In on Al's site near the interface of Al2O3 on As-terminated In0.5Ga0.5As(001), 0.4 Å into the amorphous Al2O3 from interface 1, the upper As-terminated (001) face of In0.5Ga0.5As against Al2O3, at a site bonded to 4 O; HSE (remark: one site in one model; includes a wider rearrangement of the stack; not converged with the cell's size; this method missed its lab check); effective correlation energy U_eff at charge state -1 -0.56 eV